Computed values

[DFT-PBEsol] HMnOCl (Cmc2₁), Mn-site Al, substituted fraction x = 1/8: ΔE_sub = -1.05 eV
[DFT (LDA)] Pt3Zn2 (R-3m), (0001) surface, 10.6 Å film: average DOS within approximately ±0.2 eV of the Fermi level = 0.498 states/eV per atom